Computed values

When substitutional sodium on an hafnium site in a-Hf$_{41}$Si$_{11}$N$_{48}$ (mean of the per-site values) is calculated with RPBE on r2SCAN geometries (remark: not checked against measurements; a learned potential made the glass; sites were chosen for an easy hop of the host's atom), the E$_b$(solute–V_Hf), neighbouring pair, positive for attraction is -0.21 eV.